Calculated properties

formula	space group	case	method	result
IrCoNiSi6	I4mm, #107	-	DFT-PBEsol	D(E) averaged from about 0.2 eV below to about 0.2 eV above EF 0.284 states/eV per atom
Li2CdPb	P-6m2, #187	-	SCAN	D(E) averaged from about 0.2 eV below to about 0.2 eV above EF 0.450 states/eV per atom; average Fermi velocity 9.080 10⁵ m/s
Ta4OsFe2Ir	R-3m, #166	-	DFT (r2SCAN)	D(E) averaged from about 0.2 eV below to about 0.2 eV above EF 0.619 states/eV per atom; electron spin polarization in an energy window around EF 37.42 %; largest local spin magnetic moment μ_spin 2.136 μB
NbWS4	Cm, #8	(100) in-plane biaxial strain of +2.4%	r2SCAN+rVV10	D(E) averaged from about 0.2 eV below to about 0.2 eV above EF 0.390 states/eV per atom
B2 nickel monoaluminide	-	P = 12 GPa	PBE+D2	D(E) averaged from about 0.2 eV below to about 0.2 eV above EF 0.386 states/eV per atom; average Fermi velocity 7.664 10⁵ m/s
Co2PtPd	Cmmm, #65	-	DFT-PBEsol	D(E) averaged from about 0.2 eV below to about 0.2 eV above EF 1.227 states/eV per atom; average Fermi velocity 3.062 10⁵ m/s; electron spin polarization in an energy window around EF -71.21 %; largest local spin magnetic moment μ_spin 2.002 μB
η-AuSn4	Ccce, #68	+1% biaxial strain parallel to (001), zero out-of-plane strain	WC	D(E) averaged from about 0.2 eV below to about 0.2 eV above EF 0.469 states/eV per atom
Hg2Cd	I4/mmm, #139	-	rVV10	D(E) averaged from about 0.2 eV below to about 0.2 eV above EF 0.296 states/eV per atom; average Fermi velocity 11.00 10⁵ m/s